DFT results

At the DFT-PBEsol level, the (110) surface of Rb2IrO2F4 in C2/m (5.2 Å film) shows a specific surface energy of 0.21 J/m².

According to r2SCAN+SOC, Ir(0001) in P6₃/mmc, hexagonal (6.6 Å thin film) has a specific surface energy of 2.52 J/m².

According to DFT-PBEsol, Ni₂AuSn₂(112̄0) in P3m1, trigonal (6.4 Å thin film) has a specific surface energy of 1.13 J/m².

At the GAM level, Ba₂Cu₄Zn₅(001) in C2/m, monoclinic (6.2 Å thin film) (remark: doubtful: it includes the strain energy of another functional's geometry) shows a specific surface energy of 0.52 J/m².